Simulation summary

With r2SCAN, we obtain for the neutral V_Pd defect in trigonal PdAuSnBi (P3m1, trigonal) (36-atom host supercell, chemical potentials taken from the elemental phases) a defect formation enthalpy ΔHf of 0.7 eV.
Calculations on tetragonal K2AgBr5 (I4mm, tetragonal) with MS1 (remark: doubtful) yield a CBM effective mass of 0.53 m_e.
With PBEsol, we obtain for NbVMoSi2 (Cmmm) a V/N of 14 Å3/atom.
With PBEsol, we obtain for monoclinic ordered La3AsSe0.5S1.5 (C2/m, monoclinic) an electronic density of states near the Fermi level (within about 0.4 eV) of 0.458 states/eV per atom.
Calculations on TiNb5Ge3 (R3) with PBEsol yield an electronic density of states near the Fermi level (within about 0.4 eV) of 0.604 states/eV per atom.
With r2SCAN, we obtain for the Fe_Cu defect (site 1 of 3) in tetragonal Ag5Cu3 (P4mm, tetragonal) (1/12 substitution) a cell length a of 2.870 angstrom, a unit-cell edge length c of 14.73 angstrom, a ⟨dNN⟩ (dopant site, 13-fold coordination) of 2.727 angstrom and a change in cell volume per atom of 0.380 %.
Calculations on monoclinic Ba2SrMg2As4 (C2/m, monoclinic) with PBEsol yield a ΔHf of -1.0 eV per atom.
With PBEsol, we obtain for the (10-10) facet of trigonal ZrNiAuAl (P-3m1, trigonal) (11.0 Å thick) a vacuum work function of 3.9 eV.
Calculations on the Nb_V defect in orthorhombic VAl4O7 (Cmcm, orthorhombic) (1/4 substitution) with PBEsol (remark: doubtful) yield a substitution energy of 1.4 eV.
With PET-MAD-S 1.6+D3(BJ) (machine-learned potential), we obtain for orthorhombic ZnHg2SSe2 (Cmc21, orthorhombic) a bulk modulus B of 57 GPa.
With HISS, we obtain for Zn substituting for Mg in MgTiF6 (Fm-3m) (1 in 4) a calculated maximum gap around the Fermi energy of 7.470 eV and a calculated occupied-unoccupied gap of 7.470 eV.
Calculations on the (010) facet of orthorhombic ScIn2N3 (Immm, orthorhombic) (4.6 Å thick) with HSEsol yield an E_vac − E_CBM of 3.2 eV.
Calculations on the neutral V_Na defect in cubic NaAu3HfTe4 (P-43m, cubic) (36-atom host supercell, chemical potentials taken from the elemental phases) with PBEsol yield a defect formation enthalpy ΔHf of 1.3 eV.
With vdW-DF3-opt1, we obtain for the neutral V_As defect (site 2 of 2) in monoclinic ordered GaAs0.4Sb0.6 (Cm, monoclinic) (30-atom host supercell, chemical potentials taken from the elemental phases) (remark: doubtful: it includes the strain energy of another functional's geometry) a defect formation enthalpy ΔHf of 2.7 eV.
Calculations on the S_N defect (next to 6 W) in trigonal V2W3C2N3 (P3m1, trigonal) (1/12 substitution) with r2SCAN yield a cell length a of 2.871 angstrom, a unit-cell edge length c of 13.88 angstrom, a ⟨dNN⟩ (dopant site, 6-fold coordination) of 2.288 angstrom and a change in cell volume per atom of 2.312 %.
With r2SCAN, we obtain for Zn substituting for As in UAs (Fm-3m) (1 in 16) (remark: doubtful: it includes the strain energy of another functional's geometry) a substitution energy of 3.1 eV.